DFT results

SnGe4Se4Te (R3m) by PET-MAD-S 1.6 (machine-learned potential) -> elastic constant C44 30.88 GPa, Voigt-Reuss-Hill Poisson ratio ν_VRH 0.212, longitudinal sound velocity vl (polycrystalline) 3.184 km/s, polycrystalline shear wave velocity 1.925 km/s, ΘD (elastic) 215.0 K
Hf2NiZnN (P4/nmm) by MACE-MPA-0 (machine-learned potential) -> elastic constant C44 96.25 GPa, Voigt-Reuss-Hill Poisson ratio ν_VRH 0.296, longitudinal sound velocity vl (polycrystalline) 4.686 km/s, polycrystalline shear wave velocity 2.524 km/s, ΘD (elastic) 348.7 K
Au4LiNa3Br8 (R-3m) by PET-OMat-S (machine-learned potential) -> elastic constant C44 1.43 GPa, Γ-point frequency of the computational cell's topmost phonon branch 238.8 cm-1, mixing energy relative to LiAuBr2 and NaAuBr2 in the R-3m structure 4.413 meV atom⁻¹, Voigt-Reuss-Hill Poisson ratio ν_VRH 0.396
Ga2Pt7Ba3 (C2/m) by MACE-MPA-0 (machine-learned potential) -> elastic constant C44 33.73 GPa, Voigt-Reuss-Hill Poisson ratio ν_VRH 0.325, longitudinal sound velocity vl (polycrystalline) 3.432 km/s, polycrystalline shear wave velocity 1.749 km/s, ΘD (elastic) 211.7 K
AuPdCa2 (Cmmm) by SevenNet-0 (machine-learned potential) -> elastic constant C44 21.58 GPa, Voigt-Reuss-Hill Poisson ratio ν_VRH 0.340, longitudinal sound velocity vl (polycrystalline) 3.319 km/s, polycrystalline shear wave velocity 1.633 km/s, ΘD (elastic) 190.9 K
CuRh4Hf5 (P4/mmm) by PET-MAD-S 1.6 (machine-learned potential) -> elastic constant C44 37.44 GPa, Voigt-Reuss-Hill Poisson ratio ν_VRH 0.413, longitudinal sound velocity vl (polycrystalline) 3.762 km/s, polycrystalline shear wave velocity 1.451 km/s, ΘD (elastic) 189.7 K
Sr2Cs2PAs (P4mm) by SevenNet-l3i5+D3(BJ) (machine-learned potential) -> elastic constant C44 1.20 GPa, Voigt-Reuss-Hill Poisson ratio ν_VRH 0.367
InNbTi2 (P4/mmm) by MACE-MPA-0 (machine-learned potential) -> elastic constant C44 70.00 GPa, Voigt-Reuss-Hill Poisson ratio ν_VRH 0.324, longitudinal sound velocity vl (polycrystalline) 5.146 km/s, polycrystalline shear wave velocity 2.629 km/s, ΘD (elastic) 331.6 K
Pt3MnSr2Si4 (P-4m2) by PET-OMat-S (machine-learned potential) -> elastic constant C44 57.70 GPa, Voigt-Reuss-Hill Poisson ratio ν_VRH 0.307
Ti4Hf3C7 (R-3m) by PET-MAD-S 1.6 (machine-learned potential) -> elastic constant C44 182.5 GPa, Voigt-Reuss-Hill Poisson ratio ν_VRH 0.189
MnKCl3 (P4/mbm) by r2SCAN (remark: not the ground state) -> elastic constant C44 19.38 GPa, maximum site-projected spin moment 4.554 Bohr magnetons, Voigt-Reuss-Hill Poisson ratio ν_VRH 0.287, longitudinal sound velocity vl (polycrystalline) 4.804 km/s, polycrystalline shear wave velocity 2.628 km/s, ΘD (elastic) 299.3 K [observed: MnKCl3 (β, Pnma): ordered moment = 3.78 μB (for Mn, spiral magnetic structure)]
Zn2AuZr (Fm-3m) by PBEsol -> elastic constant C44 54.32 GPa, Voigt-Reuss-Hill Poisson ratio ν_VRH 0.360, longitudinal sound velocity vl (polycrystalline) 4.213 km/s, polycrystalline shear wave velocity 1.970 km/s, ΘD (elastic) 261.5 K
Mn2GaLiO6 (R3) by SevenNet-l3i5 (machine-learned potential) -> elastic constant C44 71.00 GPa, Voigt-Reuss-Hill Poisson ratio ν_VRH 0.275
Cu2MgSiSe4 (I-42m) by PET-OMat-S (machine-learned potential) -> elastic constant C44 34.14 GPa, Voigt-Reuss-Hill Poisson ratio ν_VRH 0.322, longitudinal sound velocity vl (polycrystalline) 4.523 km/s, polycrystalline shear wave velocity 2.320 km/s, ΘD (elastic) 274.1 K
Ni2CuAl4 (R3m) by EAM (force field) (remark: doubtful: it relaxed to a cell whose proportions differ from the given one's by over 8%) -> elastic constant C44 32.51 GPa, Voigt-Reuss-Hill Poisson ratio ν_VRH 0.326, longitudinal sound velocity vl (polycrystalline) 5.167 km/s, polycrystalline shear wave velocity 2.628 km/s, ΘD (elastic) 360.2 K
GaAuTe2 (I-42d) by PET-OMat-S+D3(BJ) (machine-learned potential) -> elastic constant C44 26.02 GPa, Γ-point frequency of the computational cell's topmost phonon branch 197.3 cm-1, Voigt-Reuss-Hill Poisson ratio ν_VRH 0.337, longitudinal sound velocity vl (polycrystalline) 3.286 km/s, polycrystalline shear wave velocity 1.630 km/s, ΘD (elastic) 175.5 K